DFT results

BaLa2O2 (I4/mmm), on the lattice of BaY2O2 by r2SCAN-L -> electronic density of states near the Fermi level (within about 0.2 eV) 1.129 states/eV per atom
HfTiGe (I4/mmm) by vdW-DF2 -> electronic density of states near the Fermi level (within about 0.2 eV) 0.936 states/eV per atom
Cd2Ag3 (Immm), -4.5% uniaxial strain along [001] by r²SCAN -> electronic density of states near the Fermi level (within about 0.2 eV) 0.268 states/eV per atom, strain-induced change in total energy 10.17 meV per atom, applied uniaxial stress (σ > 0 for tension) -4.160 GPa
Mo3Rh (Pm-3n), on the lattice of Nb3Rh by WC -> electronic density of states near the Fermi level (within about 0.2 eV) 1.535 states/eV per atom
Ti2NiAg (Fm-3m), on the lattice of Sc2NiAg by SCAN -> electronic density of states near the Fermi level (within about 0.2 eV) 0.721 states/eV per atom, Fermi-surface average of vF 3.013 10⁵ m/s, spin polarization near the Fermi level -0.95 %, maximum atom-resolved spin moment 0.791 μB
NbZrCN (Pmm2) by r2SCAN+D3(BJ)-ATM+SOC -> electronic density of states near the Fermi level (within about 0.2 eV) 0.219 states/eV per atom
LaPdSn (P-6m2) by HSE06 -> electronic density of states near the Fermi level (within about 0.2 eV) 0.304 states/eV per atom, Fermi-surface average of vF 6.587 10⁵ m/s
SnSiC (P-3m1), -1.5% uniaxial strain along [1-100] by SOGGA -> electronic density of states near the Fermi level (within about 0.2 eV) 0.139 states/eV per atom, strain-induced change in total energy 2.090 meV per atom, applied uniaxial stress (σ > 0 for tension) -2.521 GPa
SrAuCuGe2 (I-4m2), +2.25% biaxial strain in the (001) plane by GGA-PBEsol -> electronic density of states near the Fermi level (within about 0.2 eV) 0.320 states/eV per atom, strain-induced change in total energy 7.399 meV per atom, mean biaxial stress (tension positive) 2.640 GPa
Pd3Zn (Pm-3m), -0.75% biaxial strain in the (001) plane by LDA -> electronic density of states near the Fermi level (within about 0.2 eV) 0.984 states/eV per atom, Fermi-surface average of vF 3.745 10⁵ m/s, strain-induced change in total energy 0.703 meV per atom, mean biaxial stress (tension positive) -1.010 GPa
BaCaSi4 (I-4m2) by GGA-PBEsol -> electronic density of states near the Fermi level (within about 0.2 eV) 0.295 states/eV per atom, ħω_p (directional average) 3.383 eV, ħω_p,ab 3.684 eV, free-carrier plasma energy in the c direction 2.681 eV, direction-averaged ρλ 26.18 10⁻¹⁶ Ω m², ρλ perpendicular to the c-axis 22.68 10⁻¹⁶ Ω m²
HfNbRuCu (Pmmm) by r²SCAN -> electronic density of states near the Fermi level (within about 0.2 eV) 0.547 states/eV per atom, Fermi-surface average of vF 4.769 10⁵ m/s, ħω_p (directional average) 4.848 eV, direction-averaged ρλ 11.46 10⁻¹⁶ Ω m²